compound; system; method; remark; Zn 1s BE shift (initial state only) vs. mean Zn BE of the defect-free film [eV]; ΔEB(Zn 1s, initial state) with respect to the same site in the defect-free cell [eV]
amorphous indium-zinc oxide (1:1 In:Zn); "Zn atom (bonded to 4 O; 2.43 Å from the defect) at interstitial H (charge -1; as a hydroxyl; nearest metals Zn at 2.2 Å, Zn at 2.4 Å, In at 2.6 Å, In at 2.6 Å and In at 2.7 Å)"; r²SCAN; "not checked against measurements; a learned potential made the glass; metals trap two of the electrons, and in HSE06 such forms are almost never as stable as charge +1; includes a lasting rearrangement of the glass; without the cell's charged background, about 0.2 eV higher per unit of positive charge; with the core hole its sign may differ"; -0.11; 0.14